{"compound": "interstitial O near the interface of amorphous HfO2 on amorphous In2O3", "system": "2.3 Å into the amorphous In2O3 from interface 2, bonded to 1 In + 1 O at charge +2, bonded to 3 In at charge -2", "method": "HISS", "remark": "one site in one model; not converged with the cell's size; the same calculation in HSE06 missed its lab check", "(+2/+1) charge transition level above the VBM of amorphous In2O3 [eV]": 1.55, "(+1/0) charge transition level above the VBM of amorphous In2O3 [eV]": 1.88}